Formula  Case  Theory  Remark  Desorption energy of the gaseous product [eV]
amorphous SiO2 with 4.1 OH per nm²  reaction O-H* + SiH(NMe2)3 → O-Si(NMe2)3* + H2 (first ligand exchange), 1.45 nm² cell  RPBE//r2SCAN+rVV10  not checked against measurements; includes a rearrangement after desorption; one patch of a glass that a learned potential made  -0.50